DFT results

With PET-OMAD-S (machine-learned potential), we obtain for ordered InAs0.4Sb0.6 in Imm2 a bulk modulus K of 46 GPa.
With DFT-PBEsol, we obtain for AgZnBi in C2/m a bulk modulus K of 63 GPa.
Calculations on magnesium germanium nitride (MgGeN2) in I-42d with DFT-PBEsol yield a bulk modulus K of 156 GPa.
Calculations on BaLi2AlS4 in I222 with DFT-PBEsol yield a bulk modulus K of 42 GPa.
Calculations on ordered Ba1.5Sr0.5MgS3 in Cm with PET-OMat-S (machine-learned potential) yield a bulk modulus K of 40 GPa.
Calculations on SrMg2Hf2O7 in I4/mmm with DFT-PBEsol yield a bulk modulus K of 158 GPa.
Calculations on Fr2TlScCl6 in Fm-3m with PBEsol+SOC yield a bulk modulus K of 22 GPa.
Calculations on ordered Cd0.25Hg0.75Te0.25S0.25Se0.5 in Amm2 with Stillinger-Weber (force field) yield a bulk modulus K of 52 GPa.
Calculations on LiRh2NiC in P4/mmm with MACE-MPA-0 (machine-learned potential) yield a bulk modulus K of 153 GPa.
With PET-OMat-S (machine-learned potential), we obtain for V5Pt in Cmmm a bulk modulus K of 200 GPa.
With DFT-PBEsol, we obtain for In2Ga2NSb3 in P3m1 a bulk modulus K of 55 GPa.
Calculations on Ca2AgAl7 in P-4m2 with DFT-PBEsol yield a bulk modulus K of 64 GPa.